DFT results

Formula, Symmetry, Case, Theory, Remark, Result
monoclinic ZrO2, -, "chlorine–hafnium complex (Cl(O)–Hf(Zr)), charge 0, spin 1/2, on the O site with 3 Zr at a mean 2.09 Å, about C1 symmetry, nucleus: O with 4 Zr at 2.10 to 2.30 Å, 2.1 Å from the atom with the most spin", r2SCAN on HSE06 geometries, -, ¹⁷O NQCC -0.38 MHz; Voronoi spin population of the atom 0.067 electrons
"H_i defect in amorphous In-Sn-Zn oxide, cation ratio In:Sn:Zn = 3:1:2", -, 145-atom sample no. 6, DD-PBE0, "a learned potential made the glass; the activation energy is too high, to judge by measurements on In-Ga-Zn oxides", "migration energy for long-range transport measured from the global-minimum site, charge state +1 1.25 eV"
"acetylacetone (enol) adsorbed on bare Ge(111), with adatoms and rest atoms (2×2)", -, "coverage 0.60 per nm², intact", rev-vdW-DF2//r2SCAN+rVV10, the same calculation in r2SCAN+rVV10 missed its lab check, "adsorption energy, negative when adsorption is favourable -0.43 eV"
amorphous In-Ga oxide (In:Ga = 1:5), -, "Ga atom (bonded to 5 O; 3.63 Å from the defect) at an O vacancy holding two H (charge 0; as two H on metals; the missing O was bonded to 3 Ga; nearest metals Ga at 1.9 Å, Ga at 2.0 Å, Ga at 2.1 Å, Ga at 3.7 Å and Ga at 3.9 Å)", r²SCAN, not checked against measurements; a learned potential made the glass; with the core hole its sign may differ, Ga 1s XPS binding energy shift (initial-state approximation) referenced to the mean of all Ga sites in the defect-free film 0.25 eV; change in the atom's initial-state Ga 1s binding energy on introducing the defect -0.03 eV
amorphous In-Ga-Zn-O (In:Ga:Zn = 10:1:1), -, "O atom (bonded to 3 In and 1 Ga at 1.94 to 2.21 Å), defect-free, quenched sample 6", LAK on r2SCAN geometries, such values missed their lab check; a learned potential made the glass, ¹⁷O C_Q -2.12 MHz
SiO2 layer on the (110) surface of silicon, -, Si atom (bonded to 1 H at 1.59 Å and 3 Si at 2.34 Å; bonded to the added H; 9.0 Å into the Si from the interface) at interstitial H (charge +1; 7.8 Å into the Si from the interface) in a stack, HSE06 ΔSCF, atoms' shifts narrowly missed their lab check; one small model of the interface; the frozen core made Si's shifts 12% too large in test molecules, Si 2p binding energy shift with respect to the average in the interior of defect-free silicon 1.13 eV
alpha-Al2O3, R-3c, "gold substitutional on aluminum (Au(Al)), net spin 0 μB at charge +2 and 1 μB at charge +1", DD-r2SCAN, -, mass-weighted displacement ΔQ between charge states +2 and +1 1.58 amu^½ Å; largest atomic displacement between the +2 and +1 charge states 0.17 Å
"fluorinated monoclinic HfO2(-111), with 18.3 F per nm²", -, "F atom (bonded to Si; one of 3 alike) of intact adsorbed SiF4, coverage 0.76 per nm²", PBEsol ΔSCF on r2SCAN+rVV10 geometries, "not checked against measurements; the surface is metastable, as it has a lower form", F 1s core-electron binding energy shift (ΔCEBE) relative to F bound to Si in an isolated SiF4 molecule -0.50 eV
amorphous InGaO_x (In/Ga = 1/1), -, "O atom (bonded to 1 In and 2 Ga; 3.81 Å from the defect) at an O vacancy (charge +2; the missing O was bonded to 3 In and 1 Ga; nearest metals In at 2.0 Å, In at 2.1 Å, Ga at 2.3 Å, In at 2.5 Å and Ga at 3.3 Å)", r²SCAN, such values missed their lab check; a learned potential made the glass, ¹⁷O C_Q 4.60 MHz; quadrupolar asymmetry parameter η_Q 0.39
zinc blende AlN with Si on 8.33% of the cation sites and C on 8.33% of the anion sites, -, "stress-free, one quasi-random Al44Si4C4N44 cell", HSE06 on r2SCAN+rVV10 geometries, not checked against measurements, "highest occupied level relative to that of the wurtzite phase, aligned at the anions -0.01 eV; conduction band minimum relative to that of the wurtzite phase, anion-aligned -1.51 eV"
MgZnO2, Pmc2_1, "phosphorus substitutional on oxygen (P(O)), an ordered alloy, on the 2a site with 2 Mg + 2 Zn neighbours at a mean 1.98 Å", r2SCAN with HSE06 band edges, a charge may not be stable; a further charge may be stable; this method missed its lab check, highest stable charge state 7 e
RhSi, Pnma, cadmium substitutional on silicon (Cd(Si)), r²SCAN, -, Bader charge on Cd 0.37 e; μ(Cd) 0 Bohr magnetons; Ω_rel 8.5 Å³; minimum Cd-Rh distance 2.58 Å; minimum Cd-Si distance 2.73 Å
reaction Ti(N(CH3)2)2Cl2* → Ti(N(CH3)2)Cl2* + N(CH3)2* on Si-terminated C54-TiSi2(111) precovered with 8.8 Cl per nm², -, 1.36 nm² cell, harmonic transition-state theory on optB88-vdW//rev-vdW-DF2, "the same calculation in rev-vdW-DF2 missed its lab check on clean surfaces' barriers; the surface itself rearranges; counts from the reactant's rearranged layer; the top may be too high, as its layer is in a higher form than the reactant's; the search may have missed a lower arrangement of the layer; may include a further rebuilding of the surface; DFT didn't follow the whole path; may be too fast, as any rise to the separated fragments isn't counted", "log₁₀ of the reaction probability per gas-surface collision at 300 °C, without blocking by the layer -38.0"
clean TiN(100) surface, -, "ordered monolayer of the sulfonic acid C8H18O3S (R-SO3H → RSO3* + ½ H2, R = octyl), 3.2 molecules per nm², 2 per cell", rev-vdW-DF2, this kind of calculation missed its lab check, "monolayer thickness d between the uppermost atoms of the uncoated substrate and of the molecules, neglecting H 8.6 Å"
NbP, I4_1md, "free-standing (100) nanofilm (thickness 0.67 nm), 4 atomic layers, with 2.6 H atoms/nm² adsorbed in an ordered layer on the top face", RPBE on rescaled r2SCAN geometries, -, density of states at the Fermi energy per conductor atom 0.633 states/(eV atom)
amorphous In-Ga-Zn oxide (In:Ga:Zn = 4:1:1), -, "O atom (bonded to 2 In and 1 Zn; 1.85 Å from the defect) at an O vacancy holding two H (charge +2; as one H on metal and a hydroxyl; the missing O was bonded to 4 In; nearest metals In at 2.1 Å, In at 2.3 Å, In at 2.5 Å, In at 2.6 Å and Ga at 3.3 Å)", r²SCAN, "not checked against measurements; a learned potential made the glass; without the cell's charged background, about 0.2 eV higher per unit of positive charge; with the core hole its sign may differ", O 1s XPS binding energy shift (initial-state approximation) referenced to the mean of all O sites in the defect-free film 0.52 eV; change in the atom's initial-state O 1s binding energy on introducing the defect 0.87 eV
the gas-phase dissociation RhCp(vtms)(CO)⁻ → Rh(vtms)(CO) + Cp⁻, -, vtms: vinyltrimethylsilane, ωB97M-V//ωB97X-D3(BJ), not checked against measurements, 0 K dissociation energy 1.99 eV
TaN, P-62m, "diffusion of interstitial carbon, at rest C takes a site of N and pushes that atom out, in the fastest direction, along [001], under 1 bar each of CH4 and H2, as if the solution stayed dilute and no compound formed", r2SCAN + harmonic transition-state theory, "not checked against measurements; the lowest interstitial has a host atom off its site, which may take a high barrier to reach; in the undisturbed crystal it would dissolve less, bind to vacancies much more strongly and perhaps move faster; one saddle of the network is mostly a move of host atoms, with an assumed prefactor; a lower path may have been missed; reaching this path from the most stable site may cost more", log₁₀ of the permeability Φ (atoms m⁻¹ s⁻¹) at 100 °C -77.5; log₁₀ of the permeability Φ (atoms m⁻¹ s⁻¹) at 400 °C -30.8; log₁₀ of the permeability Φ (atoms m⁻¹ s⁻¹) at 800 °C -8.8
4H-SiC, P6_3mc, "silicon-on-carbon antisite defect complexed with a vanadium substitutional on silicon, 4H polytype, charge +3, on the C site with 4 Si at 1.88 to 1.90 Å, atom: C with 4 Si at 1.92 to 1.99 Å and 1 V at 2.08 Å, 2.1 Å from the defect", r²SCAN, -, net Bader charge on C in the ground state -2.58 e; shift in the QTAIM atomic charge of C from its value in the defect-free crystal 0.15 e
the reaction CH2CHCCH* → CHCHCCH* + H* on Mo/Si-terminated tetragonal MoSi2(110), -, -, r2SCAN+rVV10//rev-vdW-DF2, not checked against measurements, ΔE_rxn (species adsorbed separately) 0.18 eV
the reaction Al(N(CH3)2)2F* → Al(N(CH3)2)F* + N(CH3)2* on Al-terminated D023-ZrAl3(110), -, -, rev-vdW-DF2, -, "aluminum-nitrogen distance in the activated complex (bond being broken) 2.79 Å; imaginary frequency of the transition state (magnitude, rigid slab) 166 cm⁻¹; net Bader charge of the adsorbate at the transition state -1.35 e; change in forward activation energy on including zero-point energy -0.03 eV"
β-Ga2O3, C2/m, "aluminum–magnesium complex (Al(Ga)–Mg(Ga)), charge +1, spin 1, on the Ga site with 6 O at a mean 2.00 Å and the Ga site with 6 O at a mean 2.00 Å, about C1 symmetry, nucleus: Al with 6 O at 1.88 to 2.00 Å, part of the defect, 4.9 Å from the atom with the most spin", HSE, the isotropic part lacks core polarization, isotropic ²⁷Al HFCC -7.95 MHz; axial part b of the aluminum-27 hyperfine interaction (A∥ = A_iso + 2b) 0.58 MHz
the reaction cyclo[CH2CH2CH2CH2CHCH]* → cyclo[CH2CH2CH2CHCHCH]* + H* on Al/Ru-terminated RuAl(110), -, -, harmonic transition-state theory on optB88-vdW//rev-vdW-DF2, the same calculation in rev-vdW-DF2 missed its lab check on barriers, "log₁₀ of the forward rate constant k_f (s⁻¹) at 200 °C 10.8; log₁₀ of the forward rate constant k_f (s⁻¹) at 300 °C 11.2; log₁₀ of the forward rate constant k_f (s⁻¹) at 400 °C 11.4; 300 °C reverse rate constant per site at unit coverages, log10(k/s⁻¹) 7.8; log10 of the fraction of gas-phase collisions with the surface that lead to reaction at 300 °C 0.0"
zinc-blende GaAs, F-43m, "interstitial W, charge +3, spin 3/2, about Td symmetry, nucleus: As with 4 Ga at 2.51 to 2.53 Å and 1 W at 2.81 Å, 2.81 Å from the atom with the most spin, mean of 6 alike", HSE, the isotropic part lacks core polarization; in a test radical the isotropic part was over 25% off the all-electron value, "⁷⁵As isotropic hfcc 2.49 MHz; b(⁷⁵As) (anisotropic hf term, A∥ = a + 2b) 12.2 MHz"